According to LC-ωPBE-D3(BJ)/SMD//B3LYP-D4 with no outer waters, the aqueous conversion of [NbO(O2)2(OH)]²⁻ (roughly pentagonal pyramidal, singlet, ligand bound by 4 O) to [Nb(O2)2(OH)3]²⁻ (pentagonal bipyramidal, singlet, ligand bound by 4 O) (balanced by liquid water; ligand, in any protonation state: peroxide) (remark: not checked against measurements) has a standard-state Gibbs free energy change (25 °C) of 26.6 kJ mol⁻¹. At the ωB97M-V/SMD//B3LYP-D4 with no outer waters level, the aqueous conversion of [Ni(HO2)(OH)(H2O)4] (octahedral, triplet, ligand bound by 1 O, protonated at O) to [Ni(HO2)(OH)(H2O)3] (square pyramidal, triplet, ligand bound by 1 O, protonated at O) (balanced by liquid water; ligand, in any protonation state: peroxide) (remark: not checked against measurements) shows a standard-state Gibbs free energy change (25 °C) of 16.4 kJ mol⁻¹. According to r²SCAN-D4/SMD//B3LYP-D4 with no outer waters, the aqueous conversion of [VO(OH)2(H2O)2] (trigonal bipyramidal, doublet) to [V(OH)4] (tetrahedral, doublet) (balanced by liquid water) (remark: not checked against measurements) has a standard-state Gibbs free energy change (25 °C) of 12.7 kJ mol⁻¹. According to ωB97M-V/SMD//B3LYP-D4 with no outer waters, the aqueous conversion of [AgI(H2O)] (linear, singlet) to [AgI(H2O)2] (T-shaped, singlet) (balanced by liquid water) (remark: not checked against measurements) has a standard-state Gibbs free energy change (25 °C) of 1.5 kJ mol⁻¹. According to r²SCAN-D4/SMD//B3LYP-D4 with no outer waters, the aqueous conversion of [SiF2(OH)2] (tetrahedral, singlet) to [SiF2(OH)2(H2O)] (trigonal bipyramidal, singlet) (balanced by liquid water) (remark: not checked against measurements) has a standard-state Gibbs free energy change (25 °C) of 24.2 kJ mol⁻¹. According to PBE0-D3(BJ)/SMD//B3LYP-D4 with no outer waters, the aqueous conversion of [Co(NH3)(OH)(H2O)4]⁺ (octahedral, quartet) to [Co(NH3)(OH)(H2O)3]⁺ (trigonal bipyramidal, quartet) (mass-balanced with liquid-phase water) (remark: not checked against measurements; a structure keeps a stray imaginary mode) has a standard-state Gibbs free energy change (25 °C) of -1.8 kJ mol⁻¹. According to r²SCAN-D4/SMD//B3LYP-D4 with no outer waters, the aqueous conversion of [RuF2(OH)2(H2O)2] (octahedral, triplet) to [RuF2(OH)2(H2O)2] (octahedral, singlet) (remark: not checked against measurements) has a standard-state Gibbs free energy change (25 °C) of 53.9 kJ mol⁻¹. According to PBE0-D3(BJ)/SMD//B3LYP-D4 with no outer waters, the aqueous conversion of [Sc(SO4)(H2O)5]⁺ (pentagonal bipyramidal, singlet, ligand bound by 2 sulfuryl O) to [Sc(SO4)(H2O)6]⁺ (capped trigonal prismatic, singlet, ligand bound by 1 sulfuryl O) (balanced by liquid water; ligand, in any protonation state: sulfate) (remark: not checked against measurements) has a standard-state Gibbs free energy change (25 °C) of 13.7 kJ mol⁻¹. According to LC-ωPBE-D3(BJ)/SMD//B3LYP-D4 with no outer waters, the aqueous conversion of [CaCl(OH)(H2O)5] (distorted pentagonal bipyramidal, singlet) to [CaCl(OH)(H2O)4] (octahedral, singlet) (balanced by liquid water) (remark: not checked against measurements) has a standard-state Gibbs free energy change (25 °C) of -12.5 kJ mol⁻¹. According to r²SCAN-D4/SMD//B3LYP-D4 with no outer waters, the aqueous conversion of [FeF(OH)(H2O)4] (octahedral, quintet) to [FeF(OH)(H2O)2] (tetrahedral, quintet) (mass-balanced with liquid-phase water) (remark: not checked against measurements) has a standard-state Gibbs free energy change (25 °C) of -0.8 kJ mol⁻¹. At the PBE0-D3(BJ)/SMD//B3LYP-D4 with no outer waters level, the aqueous conversion of [Cu(N2H4)(H2O)5]²⁺ (octahedral, doublet, ligand bound by 1 amine N) to [Cu(N2H4)(H2O)3]²⁺ (square planar, doublet, ligand bound by 1 amine N) (balanced by liquid water; ligand, in any protonation state: hydrazine) (remark: not checked against measurements) shows a standard-state Gibbs free energy change (25 °C) of 16.1 kJ mol⁻¹. According to PBE0-D3(BJ)/SMD//B3LYP-D4 with no outer waters, the aqueous conversion of [Sn(OH)4(H2O)2] (distorted octahedral, singlet) to [Sn(OH)4] (tetrahedral, singlet) (mass-balanced with liquid-phase water) (remark: not checked against measurements) has a standard-state Gibbs free energy change (25 °C) of 5.6 kJ mol⁻¹. According to LC-ωPBE-D3(BJ)/SMD//B3LYP-D4 with no outer waters, the aqueous conversion of [WO(O2)3]²⁻ (roughly pentagonal bipyramidal, singlet, ligand bound by 6 O) to [WO(HO2)(O2)2(OH)]²⁻ (pentagonal bipyramidal, singlet, ligand bound by 5 O, protonated at O) (balanced by liquid water; ligand, in any protonation state: peroxide) (remark: not checked against measurements) has a standard-state Gibbs free energy change (25 °C) of 15.8 kJ mol⁻¹. At the ωB97M-V/SMD//B3LYP-D4 with 12 explicit outer waters and a learned potential's vibrations level, the aqueous conversion of [Pb(C3H4N2)(OH)(H2O)2]⁺ (seesaw, singlet, ligand bound by 1 ring N, protonated at ring N) to [Pb(C3H4N2)(OH)(H2O)3]⁺ (square pyramidal, singlet, ligand bound by 1 ring N, protonated at ring N) (balanced by liquid water; ligand, in any protonation state: imidazole) (remark: not checked against measurements; unsure by about 10 kJ/mol) shows a standard-state Gibbs free energy change (25 °C) of 22.0 kJ mol⁻¹. At the LC-ωPBE-D3(BJ)/SMD//B3LYP-D4 with no outer waters level, the aqueous conversion of [Sb(C2O4)(OH)(H2O)] (distorted seesaw, singlet, ligand bound by 2 carboxyl O) to [Sb(C2O4)(OH)] (trigonal pyramidal, singlet, ligand bound by 2 carboxyl O) (balanced by liquid water; ligand, in any protonation state: oxalate) (remark: not checked against measurements) shows a standard-state Gibbs free energy change (25 °C) of 7.4 kJ mol⁻¹. According to r²SCAN-D4/SMD//B3LYP-D4 with no outer waters, the aqueous conversion of [RuF6(H2O)] (pentagonal bipyramidal, triplet) to [RuF6] (octahedral, triplet) (balanced by liquid water) (remark: not checked against measurements) has a standard-state Gibbs free energy change (25 °C) of 1.6 kJ mol⁻¹. According to LC-ωPBE-D3(BJ)/SMD//B3LYP-D4 with no outer waters, the aqueous conversion of [RuF4(OH)(H2O)]⁻ (octahedral, triplet) to [RuF4(OH)(H2O)]⁻ (octahedral, singlet) (remark: not checked against measurements) has a standard-state Gibbs free energy change (25 °C) of 87.0 kJ mol⁻¹. According to LC-ωPBE-D3(BJ)/SMD//B3LYP-D4 with no outer waters, the aqueous conversion of [MoO2(C2H2O4)(C2O4)(OH)]⁻ (distorted octahedral, singlet, ligand bound by 3 carboxyl O, protonated at carboxyl O ×2) to [MoO2(C2HO4)(C2O4)(H2O)]⁻ (octahedral, singlet, ligand bound by 3 carboxyl O, protonated at carboxyl O) (balanced by liquid water; ligand, in any protonation state: oxalate) (remark: not checked against measurements) has a standard-state Gibbs free energy change (25 °C) of 6.3 kJ mol⁻¹. According to PBE0-D3(BJ)/SMD//B3LYP-D4 with no outer waters, the aqueous conversion of [In(C6H5O7)(H2O)3] (octahedral, singlet, ligand bound by 1 alcohol O and 2 carboxyl O, protonated at carboxyl O) to [In(C6H6O7)(OH)(H2O)2] (octahedral, singlet, ligand bound by 1 alcohol OH and 2 carboxyl O, protonated at carboxyl O and coordinated alcohol O) (balanced by liquid water; ligand, in any protonation state: citrate) (remark: not checked against measurements) has a standard-state Gibbs free energy change (25 °C) of 20.0 kJ mol⁻¹. According to r²SCAN-D4/SMD//B3LYP-D4 with no outer waters, the aqueous conversion of [Ta(O2)2(OH)3]²⁻ (distorted pentagonal bipyramidal, singlet, ligand bound by 4 O) to [TaO(O2)2(OH)]²⁻ (pentagonal pyramidal, singlet, ligand bound by 4 O) (balanced by liquid water; ligand, in any protonation state: peroxide) (remark: not checked against measurements) has a standard-state Gibbs free energy change (25 °C) of 10.0 kJ mol⁻¹. According to ωB97M-V/SMD//B3LYP-D4 with 12 explicit outer waters and a learned potential's vibrations, the aqueous conversion of [Al(H2P2O7)(H2O)5]⁺ (octahedral, singlet, ligand bound by 1 phosphoryl O, protonated at phosphoryl O ×2) to [Al(H2P2O7)(H2O)4]⁺ (octahedral, singlet, ligand bound by 2 phosphoryl O, protonated at phosphoryl O ×2) (balanced by liquid water; ligand, in any protonation state: pyrophosphate) (remark: not checked against measurements; unsure by about 10 kJ/mol) has a standard-state Gibbs free energy change (25 °C) of 3.0 kJ mol⁻¹. According to PBE0-D3(BJ)/SMD//B3LYP-D4 with no outer waters, the aqueous conversion of [Bi(C2H3O2)(H2O)6]²⁺ (dodecahedral, singlet, ligand bound by 2 carboxyl O) to [Bi(C2H3O2)(H2O)5]²⁺ (capped trigonal prismatic, singlet, ligand bound by 2 carboxyl O) (balanced by liquid water; ligand, in any protonation state: acetate) (remark: not checked against measurements) has a standard-state Gibbs free energy change (25 °C) of 1.8 kJ mol⁻¹. At the ωB97M-V/SMD//B3LYP-D4 with no outer waters level, the aqueous conversion of [Cd(NO3)(OH)(H2O)4] (distorted octahedral, singlet, ligand bound by 1 O) to [Cd(NO3)(OH)(H2O)2] (trigonal bipyramidal, singlet, ligand bound by 2 O) (balanced by liquid water; ligand, in any protonation state: nitrate) (remark: not checked against measurements) shows a standard-state Gibbs free energy change (25 °C) of -13.4 kJ mol⁻¹. At the ωB97M-V/SMD//B3LYP-D4 with no outer waters level, the aqueous conversion of [ScF2(H2O)4]⁺ (octahedral, singlet) to [ScF2(H2O)5]⁺ (pentagonal bipyramidal, singlet) (mass-balanced with liquid-phase water) (remark: not checked against measurements) shows a standard-state Gibbs free energy change (25 °C) of 18.1 kJ mol⁻¹.